| Formula | Case | Method | Remark | Apparent activation barrier, referenced to the gas-phase reactant [eV] |
|---|---|---|---|---|
| the reaction SiCl4* → SiCl3* + Cl* on Ru/Si-terminated CsCl-type RuSi(110) | - | RPBE//rev-vdW-DF2 | DFT didn't follow the whole path | 1.51 |
| O2* → 2 O* on Cp-precovered Rh(111) (1.9 Cp/nm²) | surface cell area 1.57 nm² | RPBE//rev-vdW-DF2 | any barrier to entering the layer is left out | -0.93 |
| reaction Ir(cod)(Cp)* → Ir(cyclo[CCH2CH2CHCHCH2CH2CH])(Cp)* + H* on Ir(111) | cod: 1,5-cyclooctadiene | RPBE//rev-vdW-DF2 | - | 1.96 |
| Al(CH3)2I* decomposition to Al(CH3)I* + CH3* on an Al-terminated γ-TiAl(110) slab | - | rev-vdW-DF2 | this method missed its lab check; a reactant or product has no intact minimum | -1.38 |